Calculated properties

CsNb16V9Cr12Si6Bi2 [P-6m2]; DFT (r2SCAN); heat of formation: -0.20 eV per atom